Calculated properties

crystal	symmetry	system	method	result
PdTi3	Pm-3n, No. 223	-	r2SCAN+SOC	average volume per atom 16.0 Å3/atom
AuCuRb2C4	Pmmm, No. 47	-	PBEsol	calculated smallest direct gap 1.660 eV
HfZrN2O	I4mm	-	r²SCAN	ΔH_f -2.39 eV/atom
TiVN	P4/nmm	-	PBEsol	incompressibility 245 GPa
ZnFeLa2O6	R-3, No. 148	-	r²SCAN	density of states N(E) averaged over approximately E_F ± 0.2 eV 0.144 states/eV per atom; spin polarization near the Fermi level 100 %; maximum atom-resolved spin moment 3.443 μB
TaCs2SBr5	I4mm, No. 107	-	r2SCAN+rVV10	electron band mass 1.31 m_e
CsCuC2	P42/mmc	+0.75% uniaxial strain along [110]	HSE06	calculated band gap 2.86 eV
Cu5Al	P-62m	-	r²SCAN	c-axis resistivity scaling figure of merit (ρ_0λ) 6.924 10⁻¹⁶ Ω m²
In2Ga4AsP3Bi2	C2, No. 5	-	optB86b-vdW	density of states N(E) averaged over approximately E_F ± 0.4 eV 0.110 states/eV per atom
Lu3GaSiGe3O14	C2/m	-	PBEsol	average volume per atom 10.2 Å3/atom
Ga2NSb	Pmc2_1, No. 26	at 6 GPa	r2SCAN+D3(BJ)-ATM	density of states N(E) averaged over approximately E_F ± 0.2 eV 0.163 states/eV per atom
GaSb	R-3m, No. 166	-	PET-MAD-S 1.6 (machine-learned potential)	average volume per atom 29.1 Å3/atom
BaAu	P63/mmc	on the lattice of BaIr	PBEsol	density of states N(E) averaged over approximately E_F ± 0.2 eV 0.755 states/eV per atom; average electron speed at the Fermi level 4.207 10⁵ m/s; direction-averaged Drude plasma frequency 3.994 eV; unscreened plasma energy in the basal plane 3.360 eV; ħω_p,c 5.029 eV; direction-averaged ρλ 16.19 10⁻¹⁶ Ω m²
In2Sn3AgAu2	C222, No. 21	on the lattice of Au2Ni3AgIn2	optB88-vdW	density of states N(E) averaged over approximately E_F ± 0.2 eV 0.327 states/eV per atom
Fe2Pb2OS2F2	I4/mmm, No. 139	at 4 GPa	MS0	magnetization M 0.86 μ_B/atom
LiNaH4O2BrI	Pm, No. 6	at 2 GPa	r²SCAN	static relative permittivity 9.4